Simulation summary

compound, case, functional, remark, intensity-weighted harmonic frequency ΣI_iω_i/ΣI_i [cm⁻¹], harmonic wavenumber after deuteration (H → D) [cm⁻¹]
α-cristobalite SiO2(101) surface with 4.9 single silanol groups per nm², "band of the antisymmetric deformation of CH3 bonded to C (mixed with the scissor of CH2 bonded to C and N; 13 modes per cell) at the reacting site after the step O-H* + Hf(NEt2)4 → O-Hf(NEt2)3* + HNEt2, 1.6 nm² supercell", r2SCAN+rVV10, such values missed their lab check in r2SCAN+rVV10; the product may have lower forms, 1481, 1068